Computed values

GaPtBa2N (space group P2_1/m) / r2SCAN+rVV10 / NN Ga–N separation 1.92 angstrom / NN Pt–Ga separation 2.49 angstrom / NN Ba–N separation 2.59 angstrom
AsCl3 (space group P212121) / r2SCAN+rVV10 / NN As–Cl separation 2.19 angstrom